NbGeC2 (space group P3m1, #156) was studied in SevenNet-l3i5 (machine-learned potential), where its lowest optical phonon at the zone centre (negative if imaginary) equals 38.75 cm⁻¹.